{"formula": "a perfect crystal of fcc Cu", "case": "pulled normal to (410) at 0 K with the lateral lattice held and no shear, in its smallest cell, which allows no slip, tension positive", "xc": "RPBE", "normal stress (at 18% strain) [GPa]": 16.4, "normal stress (at 21% strain) [GPa]": 17.5, "normal stress (at 24% strain) [GPa]": 18.2, "normal stress (at 27% strain) [GPa]": 18.7, "normal stress (at 30% strain) [GPa]": 19.0, "normal stress (at 33% strain) [GPa]": 19.0}